DFT results

According to RPBE//rev-vdW-DF2, dissociation of adsorbed SiH2I2 into SiHI2* and H* on Si-terminated NbSi2(10-12) bearing 3.9 N(CH3)2 per nm² (lateral cell area: 1.53 nm²) (remark: the surface itself rearranges; the layer rearranges into a higher form than its reference, and a lower one may exist; any barrier to entering the layer is left out; only an estimate, as no saddle converged) has an energy of the transition state relative to the gas-phase reactant of 2.34 eV.

At the RPBE//rev-vdW-DF2 level, the elementary step MoOCl4* → MoOCl3* + Cl* on the Si termination of tetragonal MoSi2(112) at 7.3 nm⁻² H precoverage (lateral cell area: 1.24 nm²) (remark: the saddle has no imaginary mode on a rigid slab; the surface itself rearranges; the layer rearranges into a higher form than its reference, and a lower one may exist; any barrier to entering the layer is left out) shows an energy of the transition state relative to the gas-phase reactant of -0.36 eV.

At the rev-vdW-DF2 level, RuCl2(CO)3* → RuCl(CO)3* + Cl* on Ru(0001) precovered with 3.9 Cl/nm² (lateral cell area: 1.02 nm²) (remark: this method missed its lab check on clean surfaces' barriers; any barrier to entering the layer is left out) shows an energy of the transition state relative to the gas-phase reactant of -3.83 eV.

According to rev-vdW-DF2, the reaction (CH3)2NNH2* → N(CH3)2* + NH2* on Rh(111) precovered with 1.3 hfac per nm² (1.57 nm² cell, hfac: hexafluoroacetylacetonate) (remark: this method missed its lab check on clean surfaces' barriers; any barrier to entering the layer is left out) has an energy of the transition state relative to the gas-phase reactant of -1.58 eV.